BaErCuSe3 (barium erbium copper selenide) (space group Cmcm), temperature: 300, mass of: Ba, mass: 85.5
functional: Boltzmann equation in PET-OMat, on a structure that the potential relaxed and DFT didn't, with Ba's mass set to 85.5
mean lattice thermal conductivity at 300 K by the Boltzmann equation in a learned potential, with one element's mass changed: 1.74 W/(m K)
lattice thermal conductivity in its best direction at 300 K by the Boltzmann equation in a learned potential, with one element's mass changed: 2.74 W/(m K)
lattice thermal conductivity in its worst direction at 300 K by the Boltzmann equation in a learned potential, with one element's mass changed: 1.03 W/(m K)
ratio of the best direction's lattice thermal conductivity to the worst's at 300 K by the Boltzmann equation in a learned potential, with one element's mass changed: 2.66
mean lattice thermal conductivity with one isotope of each element at 300 K by the Boltzmann equation in a learned potential, with one element's mass changed: 1.76 W/(m K)
mean width of the phonons, as a share of their frequency, at 300 K by the Boltzmann equation in a learned potential, with one element's mass changed: 2.83 %

SnO2 (space group Pbcn), temperature: 300, mass of: Sn, mass: 75.4
functional: Boltzmann equation in PET-OMat, on a structure that the potential relaxed and DFT didn't, with Sn's mass set to 75.4
mean lattice thermal conductivity at 300 K by the Boltzmann equation in a learned potential, with one element's mass changed: 23.67 W/(m K)
lattice thermal conductivity in its best direction at 300 K by the Boltzmann equation in a learned potential, with one element's mass changed: 25.44 W/(m K)
lattice thermal conductivity in its worst direction at 300 K by the Boltzmann equation in a learned potential, with one element's mass changed: 21.71 W/(m K)
ratio of the best direction's lattice thermal conductivity to the worst's at 300 K by the Boltzmann equation in a learned potential, with one element's mass changed: 1.17
mean lattice thermal conductivity with one isotope of each element at 300 K by the Boltzmann equation in a learned potential, with one element's mass changed: 24.19 W/(m K)
mean width of the phonons, as a share of their frequency, at 300 K by the Boltzmann equation in a learned potential, with one element's mass changed: 0.84 %